According to PBEsol+SOC, CsInVCl6(11-20) in P312, trigonal (film 9.8 angstroms in thickness) (remark: not the ground state) has a largest absolute orbital contribution to an atom's magnetic moment of 0.054 μ_B.

According to r2SCAN+SOC, DyOCl (dysprosium oxychloride) in P4/nmm, tetragonal (remark: doubtful: the run may have ended in a false, metastable or unconverged electronic or spin state) has a largest absolute orbital contribution to an atom's magnetic moment of 0.802 μ_B.